Computed values

compound  space group  case  method  remark  result
non-crystalline Si₃N₄ with 4.3 surface NH₂ and 4.3 surface NH per square nanometer  -  reaction [C5H7O2]* + Mo(CO)6 → [C5H7O2]Mo(CO)5* + CO at a full inhibitor layer of acetylacetone (enol) (bound by Hacac + NH2* → C5H7O2* + NH3; 3.4 per nm²), less one molecule per cell,, 1.16 nm² supercell, gas pressure 10 Pa  transition-state theory on ωB97M-V//r²SCAN+rVV10  not checked against measurements; an unconfirmed saddle; its edge-sharing tetrahedra may be unusually reactive; one patch of a glass that a learned potential made; the slab has a lower form; with estimated vibrations  Arrhenius activation energy of the reaction from the adsorbed state at 250 °C 1.34 eV; log10 of the surface reaction rate constant relative to the adsorbed state, k in s⁻¹, T = 250 °C -0.4; log kb (base 10, backward reaction, s⁻¹) at 250 °C 4.9; decadic logarithm of the reaction probability per incident molecule at 250 °C -10.9
pristine α-Al₂O₃(0001)  -  surface O atom (bonded to 5 Al; 2.1 Å below the adsorbate-free surface's top heavy atom) beside reacted SiH2Cl2 (split into SiH2 (on O) and 2 × Cl (on Al)), areal coverage of 0.73 per square nanometer  HSE06 ΔSCF on r²SCAN+rVV10 geometries  its lab check passed, but had no case like this; other products may be lower  binding energy Eb of the oxygen 1s level with respect to the vacuum level of the surface without adsorbates (calibrated to one measured line) 535.72 eV; ΔEB(O 1s) relative to the substrate line 0.49 eV
thermal Ir ALD on Ir(211) using (MeCp)Ir(COD) followed by O₂  -  doses: 10 Pa for 2 s then 100 Pa for 10 s, with 5 s purges, cod: 1,5-cyclooctadiene  a mean-field microkinetic model on rev-vdW-DF2 (worse than guessing on published processes)  this model missed its lab check; every site acts as a step edge in the model; the precursor already loosens a ligand as it lands; the model has no sink for the precursor's carbon, so any that stays limits growth; etching; that may be false, as this functional puts deposition too far uphill; the outcome rests on a by-product's vapour pressure, which is very unsure; etching may be this functional's error  net Ir loading per cycle at T = 400 °C -5.2 atoms/nm²
oxygen vacancy near the a-Al₂O₃/a-InGaZn₄O₇ interface  -  1.4 Å into the amorphous InGaZn4O7 from interface 2, total charge +2, reaction: H in the O vacancy + H on a nearby anion → the vacancy + H2  HISS  one path at one site in one model; not checked against measurements  activation energy of the forward reaction 1.06 eV; reverse barrier 0.47 eV; ΔE_rxn 0.59 eV
hexagonal Ru(10-11)  P6₃/mmc  unreconstructed terrace terminated by two closely spaced atomic layers  RPBE on rescaled PBEsol geometries  not checked against measurements  surface energy per unit area 2.67 J/m2
fluorine-on-oxygen substitutional defect in Ga₂O₃ (amorphous)  -  at the position of a host O atom formerly bound to Ga (1.83 Å), Ga (1.90 Å) and Ga (1.93 Å)  HSE06  a learned potential made the glass; not checked against measurements; one site in one model; includes a lasting rearrangement of the glass  charge-state transition level (1+/1-) under the CBM -0.01 eV
Li adatom on free-standing 1L 1H-MoS₂ with one V_Mo point defect  -  initial adsorption site, periodic layer of 80 atoms per supercell  r²SCAN+rVV10  -  highest occupied molecular orbital (HOMO) energy with respect to the vacuum on the atom's side of the sheet -5.52 eV; E_LUMO vs. vacuum level on the side with the atom -5.19 eV
Si(111) covered by 1 ML H (one per top Si atom)  -  etch step (*Si)SiF3 + HF(g) + H2O(g) → *SiH + H2O(g) + SiF4(g) (HF breaking the last Si-Si back bond, with H2O as the proton's relay; once the site has reacted with 2 HF), simulation cell with a 1.15 nm² cross-section parallel to the surface  HSE06-D3(BJ)//r²SCAN+rVV10 with a CCSD(T) cluster correction  not checked against measurements  E_ads of both molecules together before reaction (negative if bound) -0.67 eV; E(adsorbed products) − E(separated reactants) -1.47 eV
SiO₂/GaN(1-100) interface with a nearby nitrogen vacancy  -  in the GaN, 0.6 Å away from interface 2, site bonded to 3 gallium and 1 silicon atoms  HISS  one site in one model; the defect moves or rebonds away from this site; includes a wider rearrangement of the stack; not converged with the cell's size; the same calculation in HSE06 missed its lab check  ε(+3/+1) − E_VBM, GaN 1.68 eV
RuTi  Pm-3m  Al migration by the vacancy mechanism, on Ru's site, paired with a vacancy of Ru  r²SCAN  not checked against measurements; a structure wasn't relaxed in its final electronic state; an upper bound; activation energies built on it missed their lab check  migration barrier in all three dimensions 4.38 eV; highest saddle-point energy for solute jumps, relative to the most stable solute–vacancy pair 2.59 eV
Si(001)–SiO₂ interface model 2  -  Si atom (bonded to 1 H at 1.50 Å, 2 O at 1.64 Å and 1 Si at 2.28 Å; bonded to the added H; 0.4 Å into the amorphous SiO2 from the interface) at interstitial H (charge 0; spin moment 1 μB; 0.1 Å into the Si from the interface) in a stack  PBEsol ΔSCF on HSE06 geometries  atoms' shifts narrowly missed their lab check; one small model of the interface; the mean of any spin-split line; the frozen core made Si's shifts 12% too large in test molecules  Si 2p chemical shift relative to the same atom in the absence of the defect -0.12 eV
H-phase AlCTi₂  -  -  r²SCAN  not checked against measurements  total Fermi surface area, summed over both spins 18.5 Å⁻²; average carrier speed at the Fermi level 5.31 ×10⁵ m/s; DOS at EF 0.305 states/(eV atom)
gas-phase dissociative ionization e⁻ + AlH2(SMe) → AlH2⁺ + SMe + 2 e⁻  -  -  PBE0-D3(BJ)//ωB97X-D3(BJ)  not checked against measurements  thermochemical threshold at 0 K 10.97 eV
low-cristobalite SiO₂(101) with 4.9 single silanol groups per square nanometre  -  reaction O-Hf(C5H5)(NMe2)2* + O3 → O-Hf(C5H5)(NMe2)(NMeCH2-OOOH)* (oxidant's insertion; following O-H* + HfCp(NMe2)3 → O-Hf(C5H5)(NMe2)2* + HNMe2; the grafted Hf is bonded to one O of the surface), cell cross-section 1.63 nm² parallel to the surface  RPBE//r²SCAN+rVV10  not checked against measurements; a barrierless path may exist; a higher saddle may lie on the way; a lower path may exist; one determinant describes ozone poorly  ETS − E(separated reactants) -0.28 eV; reverse barrier 1.35 eV
Si-doped t-Hf₀.₅Zr₀.₅O₂ (P42/nmc, 6.25% Si on cation sites)  -  epitaxial constraint: polar phase (111), biaxial strain +3%, orientation of lowest energy for this phase, 1 SQS, Hf₁₅Zr₁₅Si₂O₆₄  HSE06 on r²SCAN+rVV10 geometries  the same calculation in r2SCAN+rVV10 missed its lab check; the tetragonal cell is distorted, and is tetragonal only on average  E_rel (reference: monoclinic film) -26.0 meV per formula unit
clean NiAl(110)  -  Cl atom (in Cl2HSi; bonded to Si; one of 2 alike) of reacted SiHCl3 (split into Cl2HSi (on Ni) and Cl (on Al and Ni)), areal coverage of 1.08 per square nanometer  PBEsol ΔSCF on r²SCAN+rVV10 geometries  not checked against measurements; other products may be lower  BE(Cl 2p3/2) + Φ(adsorbate-free surface) − BE(Cl 2p3/2, Cl bonded to Si in SiHCl₃ gas) -2.63 eV
amorphous MoO3 with 4.1 OH per nm² (a model of molybdenum's native oxide), carrying the product of O-H* + MoO2Cl2 → O-MoO2Cl* + HCl  -  reaction MoO2Cl* + H2 → MoHOCl(OH)*, cell footprint 1.46 nm²  ωB97M-V//r²SCAN+rVV10  not checked against measurements; one patch of a glass that a learned potential made; the precursor's own reaction is doubtful  energy of the transition state with respect to the separated reactants 1.53 eV; adsorbed-product state energy with respect to the isolated reactants 0.07 eV
gaseous Ge(allyl)2  -  name: bis(allyl)germanium  ωB97X-D3(BJ)  -  shortest Ge–C bond length (central atom to ligand) 2.036 Å; longest Ge(center)–C(ligand) distance 3.980 Å; allyl-Ge-allyl angle 83 degrees
gas-phase ligand exchange Rh(C2H4)2(acac) + AlH3 → RhH(C2H4)2 + AlH2(acac)  -  acac: acetylacetonate  ωB97X-D3(BJ)  -  entropy change of the reaction at 298 K and 1 bar 40.1 J/(mol K); ΔZPE of reaction 3.5 kJ mol⁻¹
an SnS-type monolayer of SnS  -  in a form with the cell's two metals shifted opposite ways, on the polar form's lattice  r²SCAN+rVV10  not checked against measurements  energy relative to the polar phase 73.58 meV per 4-atom cell
Ge-H cleavage reaction between the HF₂⁻ anion and SiGe in aqueous media (cluster model: GeH(SiH₃)₂-H)  -  with 3 extra water molecules treated explicitly, 1 mol L⁻¹ etchant, direct pathway involving no adduct  r²SCAN-D4/SMD//B3LYP-D4  this method missed its lab check  Gibbs free energy of association of the separated reactants into the reactant complex at 25 °C 25.2 kJ mol⁻¹; Gibbs energy of the transition state relative to the separated reactants (2 Ge-F bonds form, Ge-H breaks and H transfer, 25 °C) 122.7 kJ/mol; G(product complex) − G(separated reactants) at 25 °C 25.3 kJ mol⁻¹
orthorhombic La₂Rh₃Si₅ (lanthanum rhodium silicide)  Ibam  r2SCAN-optimized geometry with lattice parameters c < a < b  HSE06 + Boltzmann transport with a constant mean free path  not checked against measurements  three-axis average of the transverse orbital MR at a field-mean free path product of 100 T nm 5.7 %; three-axis average of the transverse orbital MR at a field-mean free path product of 1000 T nm 110 %; longitudinal Lorentz-force magnetoresistance Δρ/ρ0 (three-axis mean, B × mean free path = 100 T nm) 2.7 %; longitudinal Lorentz-force magnetoresistance Δρ/ρ0 (three-axis mean, B × mean free path = 1000 T nm) 34 %
the reaction Si2H6* + Cl* → SiH3SiH2* + HCl* on Si-terminated NbSi2(10-12)  -  -  rev-vdW-DF2  not checked against measurements  reaction energy E_rxn, non-interacting separate adsorbates 0.65 eV
Bi7Cu4S12  C2/m  r2SCAN structure, axes b < c < a  PBEsol + Boltzmann transport with a constant mean free path  the same calculation in r2SCAN missed its lab check; so anisotropic that a polycrystal's value can lie far from the mean  1/(e·abs(mean RH)) at 295 K 0.118 ×10²² cm⁻³; μH/λ at 295 K (mean free path λ in nm) 7.24 cm²/(V s)
indium atom replacing molybdenum in a free-standing 2H-MoS₂ monolayer  -  -  rev-vdW-DF2  a lower bound, as the guest's own compounds aren't counted; not checked against measurements  formation enthalpy of the neutral defect in the Mo-rich limit, with the In chemical potential set by solid In 5.48 eV; formation enthalpy of the neutral defect in the S-rich limit, with the In chemical potential set by solid In 2.81 eV
one phosphorus atom incorporated substitutionally on the tantalum sublattice 0.9 Å beneath the epsilon-TaN(10-11) surface terminated by nitrogen  -  P moves off-site on relaxation  rev-vdW-DF2  this method missed its lab check on pure metals; metastable, as a structure with a displaced host atom lies lower  P-on-Ta defect formation energy E_f (chemical potentials: gas-phase PH₃ − 3/2 H₂ for P, elemental solid for Ta) 2.03 eV; E_seg (vs. equivalent site 3.3 Å deep, negative when this site is preferred) -1.77 eV
monoclinic YAl₃N₄ (yttrium aluminum nitride)  Cm  yttrium-site indium, ordered alloy  r²SCAN  this charge state isn't settled  nearest-neighbour In–N distance, charge state +1 2.08 Å; In dopant offset from the lattice site at q = +1 0.15 Å
MFM capacitor at V = 0 (film: Pca21 HfO₂ (001), both electrodes: MoN (0001) with Mo termination)  -  sharp-interface monodomain model, 8 cation planes, MoN (NiAs prototype) strained to the film's in-plane cell, cubic fluorite reference for P  LDA on r²SCAN+rVV10 geometries  the same calculation in r2SCAN+rVV10 missed its lab check; the electrode is strained by up to 5.7%; includes any change in the interface's bonding  change in electron Schottky barrier height on polarization reversal (P away from minus toward the electrode) -0.42 eV
bare hexagonal La2O3(0001)  -  reaction La* + 3 HCl(g) + 2 PMe3(g) → La vacancy holding 3 H + LaCl3(PMe3)2(g) at a top La atom (originally bonded to 6 O), 1.20 nm² cell  ωB97M-V//r²SCAN+rVV10  not checked against measurements; the last uptake includes an O atom's return to its site  overall reaction energy per atom removed -3.13 eV
monoclinic HfO₂  -  oxygen-site nitrogen paired with oxygen-site carbon, charge 0, spin 1/2, on the O site with 4 Hf at a mean 2.20 Å and the O site with 3 Hf at a mean 2.08 Å, about C1 symmetry, nucleus: Hf with 5 O at 2.02 to 2.40 Å, 1 N at 2.09 Å and 1 C at 2.17 Å, 2.17 Å from the atom with the most spin  HSE06  this charge is never the stable one; the isotropic part lacks core polarization  ¹⁷⁷Hf principal hyperfine coupling constant (smallest in magnitude) -10.6 MHz; ¹⁷⁷Hf A-tensor eigenvalue of intermediate magnitude -11.5 MHz; largest-magnitude principal value of the ¹⁷⁷Hf hyperfine tensor -11.9 MHz
Si-Si bond cleavage by aqueous HF₂⁻ at SiH₂-SiH₂ in the SiH₂(SiH₂)₃ ring cluster model of amorphous silicon  -  3 additional explicit H₂O, etchant at 1 mol L⁻¹, associative reaction path  PBE0-D3(BJ)/SMD//B3LYP-D4  this method missed its lab check; the change with temperature is unreliable  decadic logarithm of the Eyring–Polanyi rate per bond in s⁻¹ at 80 °C with etchant at 1 mol dm⁻³ 2.5
gaseous W(tBu)Cl5  -  name: (tert-butyl)pentachlorotungsten  PBE0-D3(BJ)//ωB97X-D3(BJ)  not checked against measurements  VIE 9.20 eV; IP_ad (cation rearranges during geometry optimization) 6.70 eV; EA_v 3.32 eV; electron affinity E(optimized neutral) − E(optimized anion) 3.62 eV; negative-ion vertical detachment energy 3.81 eV